First-principles data

According to r2SCAN, IrRhPt10 (I4/mmm) ((001) biaxial strain, ε = +1.5%) has a density of states within about 0.4 eV of the Fermi energy of 1.436 states/eV per atom, a strain energy of 6.091 meV/atom and an average in-plane stress (tensile positive) of 3.961 GPa.

According to PBEsol, NaIn2I3 (Immm) has an average electronic part of the relative permittivity of 6.526 and a static refractive index n(0) averaged over directions of 2.555.

At the r2SCAN level, Cu3Ni (P63/mmc) shows a phonon-limited basal-plane resistivity at room temperature of 3.681 μΩ·cm, a c-axis ρe-ph at room temperature of 3.157 μΩ·cm, a dimensionless electron–phonon coupling λel-ph of 0.116 and an electron mean free path at room temperature of 24.97 nm. As measured, Cu0.75Ni0.25 (alloy, Fm-3m) has a resistivity of 30.6 μΩ cm (polycrystal, 293 K, annealed, nominal composition).

At the optB86b-vdW level, Ga2ZnGeO6 (R3) shows a formation energy from the elements of -1.9 eV per atom.